vdW-DF2 gives Hg5Se4Te [Immm] (constrained to the Sn5Se4Te lattice) (remark: doubtful) a density of electronic states g(E) within roughly 0.2 eV on either side of the Fermi level of 0.737 states/eV per atom.
r2SCAN gives Al4NiY2Si2 [I4/mmm] a density of electronic states g(E) within roughly 0.2 eV on either side of the Fermi level of 0.347 states/eV per atom.
PBEsol gives Ag2Mn3Ir [Pm] ((001) biaxial strain, ε = -1%) a density of electronic states g(E) within roughly 0.2 eV on either side of the Fermi level of 0.703 states/eV per atom, a degree of spin polarisation around E_F of -7.23 %, a largest local spin magnetic moment μ_spin of 3.634 μB, a strain energy per atom of 1.508 meV per atom and a mean in-plane stress (negative in compression) of -1.654 GPa.
PBEsol+SOC gives Al2SbBi [R-3m] a density of electronic states g(E) within roughly 0.2 eV on either side of the Fermi level of 0.476 states/eV per atom.
r2SCAN gives V4W [R-3m] (at 3 GPa) a density of electronic states g(E) within roughly 0.2 eV on either side of the Fermi level of 1.359 states/eV per atom.
HSE06 gives Ga4Ti2Hf [Immm] (at a pressure of 16 GPa) a density of electronic states g(E) within roughly 0.2 eV on either side of the Fermi level of 0.311 states/eV per atom.
rMS-RPBEl predicts that BiAu [P2_1/m] has a density of electronic states g(E) within roughly 0.2 eV on either side of the Fermi level of 0.395 states/eV per atom and a mean Fermi speed of 10.24 10⁵ m/s.
r2SCAN gives D03 Fe3Ge (nonmagnetic calculation) a density of electronic states g(E) within roughly 0.2 eV on either side of the Fermi level of 1.611 states/eV per atom, a mean Fermi speed of 0.859 10⁵ m/s and a total energy with respect to the ferromagnetically initialised solution of 776.5 meV per Fe atom.
HSE06 predicts that CoLaGe3 [I4mm] has a density of electronic states g(E) within roughly 0.2 eV on either side of the Fermi level of 0.269 states/eV per atom.
LAK gives AuFe2WN [P4/mmm] (constrained to the CrFe2AuN lattice) a density of electronic states g(E) within roughly 0.2 eV on either side of the Fermi level of 0.645 states/eV per atom, a degree of spin polarisation around E_F of -59.29 % and a largest local spin magnetic moment μ_spin of 3.010 μB.
r2SCAN gives Nb7Ta2 [C2/m] (at a pressure of 6 GPa) a density of electronic states g(E) within roughly 0.2 eV on either side of the Fermi level of 1.328 states/eV per atom.
PBEsol gives ScTi2N [R3m] (constrained to the Ti2InN lattice) a density of electronic states g(E) within roughly 0.2 eV on either side of the Fermi level of 0.842 states/eV per atom and a mean Fermi speed of 1.989 10⁵ m/s.